W at the Σ7 symmetric tilt GB with (321) boundary plane and [-111] rotation axis in fcc Ir, 0.83 nm² per solute atom
functional: PBEsol
remark: the same calculation in r2SCAN missed its lab check
solute segregation energy to the lowest-energy site from a substitutional site in bulk Ir (negative if bound): 0.00 eV